DFT results

Bi located at the Σ5 (001) twist grain boundary of fcc Cu, substituting on the most open Cu site, one solute atom per 0.64 nm² | r2SCAN (remark: this method missed its lab check) | ΔE_seg (bulk Cu substitutional reference, negative = exothermic segregation): -1.09 eV